the study of adsorption in HSE06 (starting from r2SCAN's structures) predicts that the (111) CaO surface has an Ead of F using HSE06 of -1.147 eV.
the study of adsorption in HSE06 (starting from r2SCAN's structures) predicts that the (0001) surface of MgHfO3 [R-3] has an Ead of F using HSE06 of 2.137 eV.